Computed values

Within WC, MoTe2F (R-3m) (on the lattice of CrTe2F) is found to have a theoretical band gap of 0.00 eV.
Ca2FePbO6 (No. 87) (constrained to the Sr2FePbO6 lattice) was studied in DFT (PBEsol), where its mean distance to the nearest neighbour equals 2.042 Å and its mean distance from the Ca site to its 8 nearest neighbours equals 2.639 Å.
Within r2SCAN+rVV10, Sc4SnAsTe2 (No. 10) is found to have a density of states within about 0.2 eV of the Fermi level of 0.344 states/eV per atom.
Ta2Mo4C3 (No. 8) was studied in DFT (PBEsol), where its volume equals 12.7 Å³/atom.
Within r2SCAN meta-GGA, RhCuAl4 (No. 12) is found to have a density of states within about 0.2 eV of the Fermi level of 0.279 states/eV per atom.
Sr2CuZn2Sb3 (No. 194) was studied in vdW-DF2 (remark: doubtful: it includes the strain energy of another functional's geometry), where its formation energy equals -0.55 eV/atom.
Within DFT (PBEsol), SrAu2Ga2 (No. 70) is found to have a formation energy of -0.51 eV/atom.
Within DFT (PBEsol), VNi3 (No. 166) (constrained to the NbNi3 lattice) is found to have a mean distance to the nearest neighbour of 2.537 Å and a mean distance from the V site to its 12 nearest neighbours of 2.566 Å.
Within HSE06 hybrid DFT, AgCS3 (No. 167) (remark: doubtful: it includes the strain energy of another functional's geometry) is found to have a formation energy of 0.32 eV/atom.
Within DFT-LDA, Sn4CSi3 (No. 38) (biaxially strained by +0.5% in the (001) plane) is found to have a theoretical band gap of 0.00 eV.
W3NP (No. 140) was studied in mBEEF, where its theoretical band gap equals 0.00 eV.
Within r2SCAN meta-GGA, Cd4Pd2GaAl (No. 187) is found to have a volume of 18.5 Å³/atom.